First-principles data

cesium thorium chloride Cs2ThCl6 (No. 164), neutral Cs vacancy, pure-element reservoirs, 27-atom supercell by r2SCAN+rVV10 (remark: doubtful: it includes the strain energy of another functional's geometry) => ΔEf 6.5 eV
In7NP3As3 (Imm2), neutral In vacancy (site 6 of 7), 28-atom cell, from the pure elements by DFT-PBEsol => ΔEf 4.1 eV
H4MnPO5F (No. 2), neutral O vacancy (site 2 of 5), pure-element reservoirs, 24-atom supercell by DFT (r2SCAN) (remark: doubtful: it includes the strain energy of another functional's geometry) => ΔEf 4.6 eV
MoIr2Co (Cmcm), neutral Co vacancy, 32-atom cell, from the pure elements by BEEF-vdW (remark: doubtful: it includes the strain energy of another functional's geometry) => ΔEf 1.9 eV
hafnium zirconium titanium sulfide Hf2ZrTiS8 (No. 156), neutral S vacancy (site 1 of 8), pure-element reservoirs, 36-atom supercell by r2SCAN+D3(BJ) => ΔEf 3.9 eV
beryllium zinc selenide Be2Zn3Se5 (No. 160), neutral Se vacancy (site 3 of 5), pure-element reservoirs, 40-atom supercell by r2SCAN+D4 => ΔEf 3.9 eV
bismuth arsenide Bi4As3 (No. 166), neutral Bi vacancy (6-fold site), 28-atom supercell, Bi-rich conditions by SevenNet-0 (machine-learned potential) => ΔEf 0.4 eV
lanthanum indium oxide LaInO (No. 129), neutral In-on-La antisite, pure-element reservoirs, 24-atom supercell by SevenNet-0 (machine-learned potential) => ΔEf 3.7 eV
gallium aluminum phosphide GaAl2P3 (No. 186), neutral P vacancy (next to 3 Al and 1 Ga), pure-element reservoirs, 36-atom supercell by DFT (r2SCAN) => ΔEf 4.6 eV
Ni5Ru2Ge2Si2 (No. 156), neutral Ni vacancy (next to 3 Ge, 5 Ni, 3 Ru and 3 Si), pure-element reservoirs, 33-atom supercell by AM05 (remark: doubtful: it includes the strain energy of another functional's geometry) => ΔEf 1.4 eV
NiZn2Al6 (P31m), neutral Ni-on-Al antisite (4-fold site), 27-atom cell, from the pure elements by r2SCAN+rVV10 => ΔEf -0.2 eV
Mg3LaAl8 intermetallic (No. 143), neutral Mg-on-Al antisite (site 1 of 4), pure-element reservoirs, 36-atom supercell by DFT-PBEsol => ΔEf 0.2 eV
CaPd2Ga3 intermetallic (No. 191), neutral Ca self-interstitial, pure-element reservoirs, 36-atom supercell by r2SCAN+D3(BJ)-ATM => ΔEf 1.5 eV
Cu9ZnGa2 intermetallic (No. 123), neutral Cu-on-Ga antisite, pure-element reservoirs, 48-atom supercell by DFT (r2SCAN) => ΔEf 0.4 eV
Zr2Ge3SiN8 (No. 44), neutral Zr vacancy, pure-element reservoirs, 28-atom supercell by DFT (r2SCAN) => ΔEf 10.7 eV
Zr2HfC2N (No. 156), neutral C vacancy (next to 3 Hf and 3 Zr), pure-element reservoirs, 24-atom supercell by DFT-PBEsol => ΔEf 1.7 eV